Simulation summary

Q: What does TASK give for monoclinic C10H4Br2N4S4 (space group P21/c) (under 2 GPa)?
A: The me* is 1.70 m_e.

Task: estimate the HSE06+D3(BJ) result for triclinic C4Cl4S3 (space group P-1).
Answer: me* 1.46 m_e

Q: What does GFN1-xTB (tight binding) give for Si (space group C2/m) (+3.6% biaxial strain in the (010) plane)?
A: The me* is 0.38 m_e.
When unstrained Si (phase not stated) is measured, the electron mass is 0.19 m_e (lowest value of the anisotropic mass).

Q: What does HSE06 give for monoclinic ordered Cs0.5Rb0.5Ag3Te2 (space group C2/m)?
A: The me* is 0.75 m_e.

Q: What does r2SCAN+rVV10 give for Zn2SnSiP4 (space group I-4)?
A: The me* is 0.40 m_e.

Q: What does PBEsol give for Sc6YInAl4N12 (space group Cm) (remark: doubtful: two programs disagree under PBEsol)?
A: The me* is 0.39 m_e.

Q: What does PBEsol give for hexagonal NaCaLuH6 (space group P-6) (remark: doubtful)?
A: The me* is 1.05 m_e.

Q: What does r2SCAN give for orthorhombic Ga2B4N3As3 (space group Amm2)?
A: The me* is 0.46 m_e.

Q: What does TASK give for rhombohedral LaGaB2O6 (space group R-3) (lattice parameters set to YGaB2O6 values)?
A: The me* is 1.72 m_e.

Task: estimate the PBEsol result for orthorhombic Y3NbO7 (space group Cmcm) (remark: doubtful).
Answer: me* 1.97 m_e

Task: estimate the HISS result for triclinic C10H10Br2N2 (space group P-1) (under 3 GPa).
Answer: me* 1.60 m_e

Task: estimate the r2SCAN result for rhombohedral MgY2HfO6 (space group R-3).
Answer: me* 0.71 m_e

Task: estimate the LDA result for HgO (space group P3221).
Answer: me* 2.00 m_e

Q: What does LDA give for triclinic C6Al2Cl10N2S4 (space group P-1) (remark: doubtful)?
A: The me* is 1.81 m_e.

Q: What does SG4 give for MgZn6S6Se (space group R3m) (at 1 GPa)?
A: The me* is 0.16 m_e.

Task: estimate the HSE06 result for tetragonal Cd2TeSO8 (space group P-4m2).
Answer: me* 0.51 m_e

Task: estimate the HSE06 result for trigonal Ba3Mg2Cu2Sb4 (space group P-3m1) (remark: doubtful: the k-points may have missed a band edge, or a crossing of bands).
Answer: me* 0.32 m_e

Task: estimate the r2SCAN result for Cu4P3S4 (space group P-1).
Answer: me* 0.57 m_e

Task: estimate the HSE06 result for ilmenite-type ZnSnO3 (-2% uniaxial strain parallel to [0001]).
Answer: me* 0.24 m_e

Q: What does r2SCAN give for orthorhombic Al2TiO5 (space group Pnnm) (+3% biaxial strain parallel to (010), zero out-of-plane strain)?
A: The me* is 2.37 m_e.

Q: What does GFN1-xTB (tight binding) give for hexagonal ordered Ge0.75Si0.25C (space group P-6m2) (+2% strain along [11-20], no Poisson relaxation) (remark: doubtful: it relaxed to a cell whose proportions differ from the given one's by over 8%)?
A: The me* is 0.57 m_e.

Q: What does PBEsol give for tetragonal ordered Sr0.5Ca0.5Cu2O2 (space group I-4m2) (+2.25% shear deformation between [100] and [001])?
A: The me* is 0.26 m_e.

Q: What does HISS give for tetragonal Zr3Pt4As4 (space group I-42m)?
A: The me* is 0.32 m_e.

Task: estimate the MVS result for rhombohedral NaLi5S6 (space group R32).
Answer: me* 0.34 m_e